DFT results

compound; symmetry; system; functional; result
beta-Sn3N4; P63/m; uniaxial strain ε = -0.75% along [0001]; r2SCAN; "energy relative to the unstrained cell 0.628 meV/atom; uniaxial stress, positive in tension -1.681 GPa"
CoCu; P63/mmc; +1.5% biaxial strain in the (0001) plane, other dimensions held; MEAM (force field); "energy relative to the unstrained cell 6.924 meV/atom; mean in-plane stress, positive in tension 6.088 GPa"
cubic SrF2; Fm-3m; +2% biaxial strain in the (110) plane, other dimensions held; LDA; "energy relative to the unstrained cell 6.134 meV/atom; mean in-plane stress, positive in tension 3.552 GPa"
hexagonal ScAl3C3; P63/mmc; uniaxial strain ε = -1% along [0001]; r2SCAN; "energy relative to the unstrained cell 1.247 meV/atom; uniaxial stress, positive in tension -3.261 GPa"
cubic Al3GaBi4; P-43m; biaxially strained by -0.5% in the (001) plane; PET-MAD-S 1.6 (machine-learned potential); "energy relative to the unstrained cell 0.383 meV/atom; mean in-plane stress, positive in tension -0.348 GPa"
cubic Mn3Ga; Pm-3n; uniaxial strain ε = -0.5% along [111]; PET-OMat-S (machine-learned potential); "energy relative to the unstrained cell 0.229 meV/atom; uniaxial stress, positive in tension -1.228 GPa"
Te-I; -; uniaxial strain ε = +2.4% along [1-100]; PBE; "energy relative to the unstrained cell 0.955 meV/atom; uniaxial stress, positive in tension 0.372 GPa"
tetragonal SrSnO3; P4/mbm; biaxially strained by -1.5% in the (001) plane; MACE-MPA-0+D3(BJ) (machine-learned potential); "energy relative to the unstrained cell 5.248 meV/atom; mean in-plane stress, positive in tension -4.300 GPa"
orthorhombic GaAlAsSb; Pmm2; uniaxial [100] strain of -2.25%, laterally clamped; PBEsol; "energy relative to the unstrained cell 4.990 meV/atom; uniaxial stress, positive in tension -2.743 GPa"
rhombohedral Ga4Se3S; R3m; biaxially strained by -0.8% in the (0001) plane; BLYP+D3(BJ); "energy relative to the unstrained cell 0.916 meV/atom; mean in-plane stress, positive in tension -0.812 GPa"
trigonal ZnAl2SnO6; P-3m1; biaxially strained by -2% in the (0001) plane; SevenNet-l3i5+D3(BJ) (machine-learned potential); "energy relative to the unstrained cell 8.953 meV/atom; mean in-plane stress, positive in tension -6.587 GPa"
hexagonal Ni6Ge2P; P-62m; biaxially strained by +2% in the (0001) plane, cell otherwise fixed; SevenNet-l3i5 (machine-learned potential); "energy relative to the unstrained cell 10.47 meV/atom; mean in-plane stress, positive in tension 6.791 GPa"
monoclinic MgCd2ZnO4; Pm; +3.6% shear, axes [100] and [010]; r2SCAN; "energy relative to the unstrained cell 1.590 meV/atom; shear stress 1.010 GPa"
monoclinic GaAl5P6; Cm; biaxially strained by +3% in the (100) plane, cell otherwise fixed; GFN1-xTB (tight binding); "energy relative to the unstrained cell 17.41 meV/atom; mean in-plane stress, positive in tension 4.043 GPa"
orthorhombic Fe3Co2Ni7; Pmmm; biaxially strained by -1% in the (001) plane; MACE-MPA-0 (machine-learned potential); "energy relative to the unstrained cell 1.926 meV/atom; mean in-plane stress, positive in tension -2.819 GPa"
cassiterite (SnO2); -; biaxially strained by +2% in the (110) plane; r2SCAN; "energy relative to the unstrained cell 15.59 meV/atom; mean in-plane stress, positive in tension 9.893 GPa"
TaWMoS6; -; two-dimensional structure, -1.2% in-plane biaxial strain; PET-OMAD-S (machine-learned potential); "energy relative to the unstrained cell 4.207 meV/atom; mean in-plane stress, positive in tension -1.956 N/m"
MgZnO2; Pmn21; -2.4% uniaxial strain along [001]; PET-MAD-S 1.6 (machine-learned potential); "energy relative to the unstrained cell 2.177 meV/atom; uniaxial stress, positive in tension -2.292 GPa"
trigonal ZrW5N6; P-31m; uniaxial strain ε = -0.5% along [1-100]; PET-OMAD-S (machine-learned potential); "energy relative to the unstrained cell 0.308 meV/atom; uniaxial stress, positive in tension -2.017 GPa"
trigonal MgZnSe2; P3m1; biaxially strained by -1.6% in the (0001) plane; PBEsol+D3(BJ); "energy relative to the unstrained cell 3.574 meV/atom; mean in-plane stress, positive in tension -1.531 GPa"
monoclinic CuZn4; C2/m; uniaxial [100] strain of +3%, laterally clamped; MACE-MPA-0 (machine-learned potential); "energy relative to the unstrained cell 4.627 meV/atom; uniaxial stress, positive in tension 3.396 GPa"
tetragonal BaSrTi2O6; P4/mmm; uniaxial strain ε = +0.5% along [001]; PBE; "energy relative to the unstrained cell 0.233 meV/atom; uniaxial stress, positive in tension 1.194 GPa"
Ta3SiC4; P-43m; +3% uniaxial strain along [001]; CHGNet 0.3.0 (machine-learned potential); "energy relative to the unstrained cell 2.201 meV/atom; uniaxial stress, positive in tension 2.035 GPa"
tetragonal CePdGa6; P4/mmm; biaxially strained by -3% in the (100) plane; SevenNet-0 (machine-learned potential); "energy relative to the unstrained cell 9.219 meV/atom; mean in-plane stress, positive in tension -2.818 GPa"